DFT results

At the DFT-PBE level, W3MoC4 (Amm2) shows a longest distance from W to its first shell of neighbours of 2.207 Å. According to r²SCAN+D3(BJ), orthorhombic W3TaS8 (Pmm2) (-1% biaxial strain in the (010) plane) has a longest distance from W to its first shell of neighbours of 2.407 Å and a strain normal to the (010) plane of 0.310 %. According to DFT-PBEsol, orthorhombic MoW (Cmme) (at 6 GPa) has a longest distance from W to its first shell of neighbours of 2.720 Å and a change in volume of -1.876 %. At the PBE+D3(BJ) level, monoclinic Mo2W2SeS7 (Cm) (+3% biaxial strain in the (100) plane) shows a longest distance from W to its first shell of neighbours of 2.548 Å and a strain normal to the (100) plane of -0.985 %. At the DFT-PBEsol level, TiWO5 (Pmn21) (+1% biaxial strain in the (010) plane) shows a longest distance from W to its first shell of neighbours of 2.066 Å and a strain normal to the (010) plane of -0.556 %. According to DFT-r2SCAN, orthorhombic W2ZrHfP4 (Pmm2) has a longest distance from W to its first shell of neighbours of 2.540 Å. At the DFT-PBE level, NbW2Mo2 (Fmmm) (+1% uniaxial strain along [100]) shows a longest distance from W to its first shell of neighbours of 3.239 Å and a mean transverse strain of -0.270 %. At the DFT-PBEsol level, monoclinic Mo3W (P2/m) (-3% biaxial strain in the (001) plane) shows a longest distance from W to its first shell of neighbours of 2.790 Å and a strain normal to the (001) plane of 3.116 %. At the DFT-PBEsol level, WGeSi2O8 (C2/m) (+0.5% uniaxial strain along [010]) shows a longest distance from W to its first shell of neighbours of 1.977 Å and a mean transverse strain of -0.147 %. At the DFT-PBEsol level, orthorhombic MoWO6 (Pmm2) (-0.75% uniaxial strain along [001]) shows a longest distance from W to its first shell of neighbours of 1.900 Å and a mean transverse strain of 0.117 %. At the DFT-PBE level, orthorhombic MoWNb2 (Pmm2) shows a longest distance from W to its first shell of neighbours of 2.825 Å. At the DFT-r2SCAN level, orthorhombic WNb3O8 (Cmmm) (at 12 GPa) shows a longest distance from W to its first shell of neighbours of 2.012 Å and a change in volume of -4.142 %. At the DFT-PBE level, orthorhombic WTa (Cmmm) (+2% uniaxial strain along [010]) shows a longest distance from W to its first shell of neighbours of 2.855 Å and a mean transverse strain of -0.626 %. According to DFT-r2SCAN, orthorhombic Mo2W3Ta (Amm2) has a longest distance from W to its first shell of neighbours of 3.211 Å. At the DFT-PBEsol level, monoclinic MoWGe2Si2 (Cm) (+2% biaxial strain in the (001) plane) shows a longest distance from W to its first shell of neighbours of 2.782 Å and a strain normal to the (001) plane of -0.683 %. According to DFT-PBEsol, monoclinic MoWN2 (C2/m) (+1.6% uniaxial strain along [010]) has a longest distance from W to its first shell of neighbours of 2.181 Å and a mean transverse strain of -0.388 %. At the DFT-PBE level, orthorhombic V3WO8 (Pmmm) shows a longest distance from W to its first shell of neighbours of 1.995 Å. According to rev-vdW-DF2, monoclinic WGeSiO6 (P2) (at 9 GPa) has a longest distance from W to its first shell of neighbours of 1.829 Å and a change in volume of -20.02 %. According to DFT-r2SCAN, TaWAs2 (Pmm2) has a longest distance from W to its first shell of neighbours of 2.574 Å. According to PBE+D3(BJ), W4S7Se (Pm) (-1.6% biaxial strain in the (001) plane) has a longest distance from W to its first shell of neighbours of 2.523 Å and a strain normal to the (001) plane of 0.549 %. According to r²SCAN+D3(BJ), monoclinic Nb2W2Se7Te (Pm) (-1.5% biaxial strain in the (001) plane) has a longest distance from W to its first shell of neighbours of 2.718 Å and a strain normal to the (001) plane of 0.569 %. According to DFT-PBEsol, ZrTaWSi6 (P2) (+0.75% uniaxial strain along [010]) has a longest distance from W to its first shell of neighbours of 2.814 Å and a mean transverse strain of -0.141 %. According to DFT-PBE, monoclinic AgW4Ta3 (Pm) (-0.5% uniaxial strain along [010]) has a longest distance from W to its first shell of neighbours of 3.317 Å and a mean transverse strain of 0.169 %. According to DFT-PBEsol, ZrW3Si4 (Pmm2) has a longest distance from W to its first shell of neighbours of 2.658 Å. According to DFT-PBEsol, orthorhombic Mo3WN2 (Imm2) (+3% biaxial strain in the (001) plane) has a longest distance from W to its first shell of neighbours of 2.157 Å and a strain normal to the (001) plane of -4.433 %. According to PBE+D3(BJ), monoclinic W3NbS7Se (Cm) (+2% uniaxial strain along [100]) has a longest distance from W to its first shell of neighbours of 2.543 Å and a mean transverse strain of -0.183 %. At the DFT-PBEsol level, orthorhombic WPO5 (Pnma) (+1% biaxial strain in the (001) plane) shows a longest distance from W to its first shell of neighbours of 2.014 Å and a strain normal to the (001) plane of -1.180 %. According to DFT-PBEsol, orthorhombic W2Ta (Fmmm) (+1.2% uniaxial strain along [001]) has a longest distance from W to its first shell of neighbours of 2.801 Å and a mean transverse strain of -0.399 %. At the DFT-PBEsol level, orthorhombic WNb (Cmmm) (-1.5% uniaxial strain along [010]) shows a longest distance from W to its first shell of neighbours of 2.798 Å and a mean transverse strain of 0.575 %. At the rev-vdW-DF2 level, orthorhombic Mo3WTe8 (Imm2) (-1.2% biaxial strain in the (001) plane) shows a longest distance from W to its first shell of neighbours of 2.735 Å and a strain normal to the (001) plane of 0.407 %. At the DFT-PBE level, triclinic W6YP4Cl4 (P-1) shows a longest distance from W to its first shell of neighbours of 3.108 Å. At the DFT-PBEsol level, monoclinic Mo3WN4 (P2/m) (-1% uniaxial strain along [010]) shows a longest distance from W to its first shell of neighbours of 2.154 Å and a mean transverse strain of 0.259 %.